Calculated properties

[DFT-r2SCAN] Li6Sr3Ta2O11 (Pmma): pressure derivative of the band gap = -1.0 meV/GPa, calculated band-gap deformation potential dE_g/d ln V = 0.10 eV, calculated change in the smallest direct energy gap per unit volumetric strain = -1.12 eV, bulk modulus of elasticity = 102 GPa
[DFT-r2SCAN] RbLaPd2H6 (C2/c): hole effective mass along a* = 0.96 m_0, effective hole mass along the crystallographic c axis = 3.3 m_0, hole effective mass along the b axis = 4.3 m_0
[r²SCAN+rVV10] Cs3I2F (Cmcm): average atomic basin volume of cesium from Bader analysis = 40.0 Å^3, average atomic basin volume of iodine from Bader analysis = 58.2 Å^3, average atomic basin volume of fluorine from Bader analysis = 19.7 Å^3
[DFT-r2SCAN] LiNbPt6 (P4/mmm): orbital-resolved DOS at EF for Nb 4d (eV⁻¹ per Nb atom) = 0.34, orbital-resolved DOS at EF for Pt 5d (eV⁻¹ per Pt atom) = 0.75
[r²SCAN+rVV10] Rb2Co3Se4 (Fmmm): rubidium electric field gradient (Vzz) = -2.75 ×10²¹ V/m², asymmetry parameter η of the Rb EFG tensor = 0.40, absolute value of the nuclear quadrupole coupling constant of rubidium = 8.88 MHz, highest NQR transition frequency for Rb = 4.56 MHz, selenium electric field gradient (Vzz) = -6.94 ×10²¹ V/m², asymmetry parameter η of the Se EFG tensor = 0.10
[DFT-r2SCAN] La2Rh5Zn2Sn (P4/mbm): ε2^inter(0.5 eV) = 49, ε2^inter(0.75 eV) = 27, ε2^inter(1 eV) = 22, ε2^inter(1.25 eV) = 26, ε2^inter(1.5 eV) = 22, ε2^inter(2 eV) = 19
[DFT-r2SCAN] LaAgAu2 (Fm-3m): calculated fundamental gap including spin–orbit effects = 0.00 eV
[DFT-r2SCAN] SmNiB4 (I4/mmm): formation energy = -0.62 eV per atom
[DFT-r2SCAN] Ti6RhGe2 (P-62m): resistivity–mean free path product along the worst axis = 39.0 ×10⁻¹⁶ Ω m²
[DFT-r2SCAN] Ni2S3 (R-3): TC = 237 K, mean-field ordering temperature = 335 K, Curie–Weiss temperature = -329 K, magnon bandwidth = 213 meV
[DFT-r2SCAN] Na2TmReN4 (Pmn2_1): n-type DOS effective mass = 7.6 m_0, effective density of states for electrons at room temperature = 5.2e+20 cm^-3, CB1–CB2 separation = 0.00 eV, hole effective mass mp* = 5.0 m_0, hole DOS effective mass = 14 m_0, Nv at room temperature = 1.3e+21 cm^-3
[DFT-r2SCAN] La6Au5In (Immm): ωp = 3.66 eV, root-mean-square Fermi velocity = 4.40 ×10⁵ m/s, figure of merit ρ0λ = 17.6 ×10⁻¹⁶ Ω m², lowest Drude plasma frequency = 3.40 eV, maximum Drude plasma frequency = 3.95 eV, ρλ product along the best axis = 14.9 ×10⁻¹⁶ Ω m²